formula  symmetry  system  functional  result
CoCa₂O₂Cl₂  I4/mmm, #139  -  r2SCAN+rVV10  electronic DOS in a window of about ±0.2 eV centered on the Fermi energy 0.098 states/eV per atom; spin polarization near the Fermi level -36.28 %; max. atomic spin moment ms 2.349 μB
In₈Zn  I4/mmm, #139  at 2 GPa  DFT (r2SCAN)  electronic DOS in a window of about ±0.2 eV centered on the Fermi energy 0.397 states/eV per atom
PdYSi  P6₃/mmc, #194  -  OFR2  electronic DOS in a window of about ±0.2 eV centered on the Fermi energy 0.862 states/eV per atom
Ca2Pd2Zn  Immm  -  hybrid DFT (HSE06)  electronic DOS in a window of about ±0.2 eV centered on the Fermi energy 0.321 states/eV per atom
Al₅Rh₄Ti  P4/mmm, #123  biaxial ε∥ = -2.25%, (001) plane  DFT-PBEsol  electronic DOS in a window of about ±0.2 eV centered on the Fermi energy 0.316 states/eV per atom; strain energy Es 11.55 meV atom⁻¹; direction-averaged in-plane stress σip (positive for tension) -5.911 GPa
Pd₅La  F4̄3m, #216  -  DFT (r2SCAN)  electronic DOS in a window of about ±0.2 eV centered on the Fermi energy 0.810 states/eV per atom; Hill shear modulus 34.59 GPa; Hill-averaged Young's modulus 95.53 GPa; elastic stiffness coefficient c11 172.8 GPa; elastic stiffness coefficient c12 114.0 GPa; elastic stiffness coefficient c44 38.55 GPa
Pd₂LiSb  Fm3̄m, #225  same cell size and shape as YPd₂Sb  rSCAN  electronic DOS in a window of about ±0.2 eV centered on the Fermi energy 0.480 states/eV per atom; mean Fermi speed 6.878 10⁵ m/s
CoFe₂Mn₃  Pm, #6  -  WC  electronic DOS in a window of about ±0.2 eV centered on the Fermi energy 1.454 states/eV per atom; spin polarization near the Fermi level 23.74 %; max. atomic spin moment ms 2.168 μB
Ge₅Si₄C  Imm2, #44  (001) plane strained biaxially by +1%, remaining dimensions unchanged  BEEF-vdW  electronic DOS in a window of about ±0.2 eV centered on the Fermi energy 0.073 states/eV per atom
K2LiCuPbO4  Cm  -  DFT (r2SCAN)  electronic DOS in a window of about ±0.2 eV centered on the Fermi energy 0.286 states/eV per atom
Pt2B  Pnnm  at 16 GPa  DFT (r2SCAN)  electronic DOS in a window of about ±0.2 eV centered on the Fermi energy 0.212 states/eV per atom
Ni₃IrTi₄  R3̄m, #166  biaxial ε∥ = -1.6%, (0001) plane  DFT (LDA)  electronic DOS in a window of about ±0.2 eV centered on the Fermi energy 1.232 states/eV per atom
zirconium monosulfide  P4/nmm, #129  biaxial ε∥ = -3%, (110) plane  LAK  electronic DOS in a window of about ±0.2 eV centered on the Fermi energy 0.618 states/eV per atom; mean Fermi speed 4.485 10⁵ m/s; strain energy Es 30.11 meV atom⁻¹; direction-averaged in-plane stress σip (positive for tension) -9.368 GPa
VMo2S4  C2/m  -  PBEsol+SOC  electronic DOS in a window of about ±0.2 eV centered on the Fermi energy 0.509 states/eV per atom; max. atomic spin moment ms 1.817 μB; largest absolute orbital contribution to an atom's magnetic moment 0.005 μB
BaIn₄As₂  R3̄m, #166  -  DFT (r2SCAN)  electronic DOS in a window of about ±0.2 eV centered on the Fermi energy 0.445 states/eV per atom
MnN₂Se₂  P3̄m1, #164  -  r2SCAN+rVV10  electronic DOS in a window of about ±0.2 eV centered on the Fermi energy 0.136 states/eV per atom; spin polarization near the Fermi level 94.37 %; max. atomic spin moment ms 3.335 μB
chlorine  I4/mmm, #139  -  DFT (LDA)  electronic DOS in a window of about ±0.2 eV centered on the Fermi energy 0.388 states/eV per atom; mean Fermi speed 12.50 10⁵ m/s
Ag7Cu  Fmmm  -  LDA (VWN)  electronic DOS in a window of about ±0.2 eV centered on the Fermi energy 0.274 states/eV per atom
Pt₆PdFe₂  C2/m, #12  -  DFT (r2SCAN)  electronic DOS in a window of about ±0.2 eV centered on the Fermi energy 0.744 states/eV per atom; spin polarization near the Fermi level -29.21 %; max. atomic spin moment ms 3.514 μB
Ni₇V  Fm3̄m, #225  biaxial ε∥ = +2%, (001) plane  DFT (LDA)  electronic DOS in a window of about ±0.2 eV centered on the Fermi energy 1.335 states/eV per atom; spin polarization near the Fermi level -21.81 %; max. atomic spin moment ms 0.337 μB
Rh₂FeTi₃  P4/mmm, #123  -  MS-B86bl  electronic DOS in a window of about ±0.2 eV centered on the Fermi energy 0.794 states/eV per atom
Zr4NiPdGe2Si2  Cm  -  BEEF-vdW  electronic DOS in a window of about ±0.2 eV centered on the Fermi energy 0.494 states/eV per atom
Ir₂B₃  P6₃/mmc, #194  -  HSE03  electronic DOS in a window of about ±0.2 eV centered on the Fermi energy 0.193 states/eV per atom; Hill shear modulus 120.6 GPa; Hill-averaged Young's modulus 320.7 GPa; elastic stiffness coefficient c11 393.2 GPa; elastic stiffness coefficient c12 244.2 GPa; elastic stiffness coefficient c13 200.0 GPa
InSc₂O  R3̄m, #166  at 1.5 GPa  DFT-PBEsol  electronic DOS in a window of about ±0.2 eV centered on the Fermi energy 0.292 states/eV per atom; mean Fermi speed 5.058 10⁵ m/s